{"formula": "Hf2Pd(101) surface", "sg": "I4/mmm", "case": "terminated by half a plane of Pd, with Hf beneath", "xc": "r²SCAN", "tensile surface stress averaged over directions [N/m]": 1.5}
{"formula": "PaN", "sg": "Fm-3m", "case": "(100) surface, ending in PaN over PaN", "xc": "r²SCAN", "tensile surface stress averaged over directions [N/m]": 4.2}
{"formula": "BaAg2GeS4(001) surface", "sg": "I-42m", "case": "terminated by half a plane of Ag, with 2 S beneath", "xc": "r²SCAN", "tensile surface stress averaged over directions [N/m]": 0.7}
{"formula": "MgCd2Se3(100) surface", "sg": "Imm2", "case": "MgCd2Se3-terminated, with MgCd2Se3 beneath", "xc": "r2SCAN+rVV10", "tensile surface stress averaged over directions [N/m]": 0.2}
{"formula": "eta-Ti3N2(01-12) surface", "case": "Ti-terminated, with N, Ti and N beneath", "xc": "r²SCAN", "tensile surface stress averaged over directions [N/m]": 1.3}
{"formula": "SrN2(001) surface", "sg": "I4/mmm", "case": "N-terminated, with Sr beneath", "xc": "r²SCAN", "tensile surface stress averaged over directions [N/m]": 1.1}
{"formula": "La3Pd4(11-20) surface", "sg": "R-3", "case": "terminated by half a plane of Pd, with La, Pd, La, Pd, La, 2 Pd, La and Pd beneath", "xc": "r²SCAN", "tensile surface stress averaged over directions [N/m]": 0.6}
{"formula": "IrIn3", "sg": "Pnma", "case": "(011) surface, ending in In over In and Ir", "xc": "r²SCAN", "tensile surface stress averaged over directions [N/m]": 1.1}
{"formula": "eta-Ta2N3(001) surface", "sg": "Pnma", "case": "Ta-terminated, with N beneath", "xc": "r²SCAN", "tensile surface stress averaged over directions [N/m]": -4.3}
{"formula": "LaFe2Ge2(103) surface", "sg": "I4/mmm", "case": "Fe-terminated, with Ge beneath", "xc": "r²SCAN", "tensile surface stress averaged over directions [N/m]": 1.0}
{"formula": "La3RhO6(10-11) surface", "sg": "R-3", "case": "terminated by half a plane of Rh, with 2 O beneath", "xc": "r²SCAN", "tensile surface stress averaged over directions [N/m]": -0.5}
{"formula": "Hf6C5N(131) surface", "sg": "C2/m", "case": "Hf6C5N-terminated, with Hf6C5N beneath", "xc": "r²SCAN", "tensile surface stress averaged over directions [N/m]": 3.2}
{"formula": "BaP4Te2(001) surface", "sg": "Pnma", "case": "Te-terminated, with P, P, BaTe and 2 P beneath", "xc": "r2SCAN+rVV10", "tensile surface stress averaged over directions [N/m]": 0.0}
{"formula": "K2AgF4", "sg": "P21/c", "case": "(010) surface, ending in F over K", "xc": "r²SCAN", "tensile surface stress averaged over directions [N/m]": 0.1}
{"formula": "TiPd6In(101) surface", "sg": "P4/mmm", "case": "terminated by half a plane of PdIn, with 2 Pd beneath", "xc": "r²SCAN", "tensile surface stress averaged over directions [N/m]": 1.5}
{"formula": "AuSn(210) surface", "sg": "Pnma", "case": "AuSn-terminated, with AuSn beneath", "xc": "r²SCAN", "tensile surface stress averaged over directions [N/m]": 1.2}
{"formula": "Ga4BiAs3(010) surface", "sg": "Amm2", "case": "terminated by half a plane of As, with Ga beneath", "xc": "r2SCAN+rVV10", "tensile surface stress averaged over directions [N/m]": 0.8}
{"formula": "SrMg2As2", "sg": "P-3m1", "case": "(10-11) surface, ending in Mg over As", "xc": "r2SCAN+rVV10", "tensile surface stress averaged over directions [N/m]": 0.5}
{"formula": "SrTiPt2Al", "sg": "I-4m2", "case": "(001) surface, ending in half a plane of Sr over Pt", "xc": "r²SCAN", "tensile surface stress averaged over directions [N/m]": 1.2}
{"formula": "CoBe5", "sg": "F-43m", "case": "(100) surface, ending in half a plane of Be over 2 Be", "xc": "r²SCAN", "tensile surface stress averaged over directions [N/m]": -0.4}
{"formula": "Bi5Fe2O12(100) surface", "sg": "C2/m", "case": "Bi-terminated, with Bi and 2 O beneath", "xc": "r²SCAN", "tensile surface stress averaged over directions [N/m]": 1.0}
{"formula": "DyNi2P2", "sg": "I4/mmm", "case": "(101) surface, ending in P over Ni", "xc": "r²SCAN", "tensile surface stress averaged over directions [N/m]": 1.4}
{"formula": "CrV3Se6(03-1) surface", "sg": "P-1", "case": "CrV3Se6-terminated, with CrV3Se6 beneath", "xc": "r²SCAN", "tensile surface stress averaged over directions [N/m]": 0.3}
{"formula": "Sr2SnSbAs(10-1) surface", "sg": "P21/m", "case": "Sn-terminated, with Sb beneath", "xc": "r2SCAN+rVV10", "tensile surface stress averaged over directions [N/m]": 0.1}
{"formula": "KCr4O8", "sg": "I4/m", "case": "(100) surface, ending in half a plane of K over O", "xc": "r²SCAN", "tensile surface stress averaged over directions [N/m]": 0.7}
{"formula": "face-centered cubic Co(111) surface", "case": "Co-terminated, with Co beneath", "xc": "r²SCAN", "tensile surface stress averaged over directions [N/m]": 2.8}
{"formula": "Si2NCl5(010) surface", "sg": "P21/c", "case": "Cl-terminated, with Cl and Cl beneath", "xc": "r2SCAN+rVV10", "tensile surface stress averaged over directions [N/m]": 0.0}
{"formula": "B20 PtAl(110) surface", "sg": "P213", "case": "Al-terminated, with PtAl beneath", "xc": "r²SCAN", "tensile surface stress averaged over directions [N/m]": 2.1}
{"formula": "Ba2Mg3Si4(20-1) surface", "sg": "C2/m", "case": "Mg-terminated, with Si and 2 Si beneath", "xc": "r²SCAN", "tensile surface stress averaged over directions [N/m]": 0.8}
{"formula": "full-Heusler LiRhGa2(111) surface", "case": "terminated by half a plane of Li, with Ga beneath", "xc": "r²SCAN", "tensile surface stress averaged over directions [N/m]": 2.2}
{"formula": "Sc4C5(201) surface", "sg": "Pbam", "case": "C-terminated, with ScC beneath", "xc": "r²SCAN", "tensile surface stress averaged over directions [N/m]": 1.5}
{"formula": "Cs", "sg": "Im-3m", "case": "(100) surface, ending in Cs over Cs", "xc": "r²SCAN", "tensile surface stress averaged over directions [N/m]": 0.1}